| Crystal | Case | Method | Remark | Binding energy of the reactant to the surface (negative if bound) [eV] | Product energy relative to the isolated reactants [eV] | Reaction energy from infinitely separated reactants to the product, best site found [eV] |
|---|---|---|---|---|---|---|
| bare α-Al2O3(0001) | reaction Ta(NMe2)5 → Ta(NMe2)4* + NMe2* (dissociative adsorption), cell area 1.37 nm² | HSE06-D3(BJ)//r²SCAN+rVV10 | not checked against measurements | -3.08 | -4.50 | -4.71 |